According to PBEsol on HSE06 geometries, the C_O–Cu_i center in quartz (silica) (space group P3221, no. 154) (charge +1, spin 1, about C1 symmetry, nucleus: C with 2 Si at 1.79 Å and 1 Cu at 1.90 Å, part of the defect and with the most spin) (remark: the ground state is unsure) has an isotropic HFCC for ¹³C of 47.1 MHz, an anisotropic ¹³C HFC A_aniso (A∥ = A_iso + 2A_aniso) of -24.3 MHz and a local spin population from Voronoi analysis of 1.071 electrons.
According to r²SCAN on HSE06 geometries, the V_C–H_i center in 4H-silicon carbide (4H polytype, charge 0, spin 1/2, on the quasi-cubic site of C, about Cs symmetry, nucleus: C with 4 Si at 1.88 to 1.90 Å, 1.9 Å from the atom with the most spin) (remark: in a test radical the isotropic part was over 25% off the all-electron value) has an isotropic HFCC for ¹³C of 35.0 MHz and an anisotropic ¹³C HFC A_aniso (A∥ = A_iso + 2A_aniso) of 4.32 MHz.
At the DD-PBE0 on HSE06 geometries level, F on C's site in C (space group Fd-3m) (charge -1, spin 1, about C3v symmetry, nucleus: C with 4 C at 1.52 to 1.55 Å, 2.33 Å from the atom with the most spin, mean of 3 alike) shows an isotropic HFCC for ¹³C of 18.9 MHz, an anisotropic ¹³C HFC A_aniso (A∥ = A_iso + 2A_aniso) of 1.93 MHz and a local spin population from Voronoi analysis of 0.032 electrons.